DFT results

Task: estimate the r2SCAN result for an O atom (bonded to 1 In and 2 Zn at 1.85 to 2.03 Å) in a-InGaZnO4 at a low density of 5.53 g/cm³ (defect-free, melt-quenched sample 4) (remark: such values missed their lab check; a learned potential made the glass).
Answer: C_Q (e²qQ/h) of ¹⁷O 4.94 MHz and quadrupolar asymmetry parameter ηQ 0.22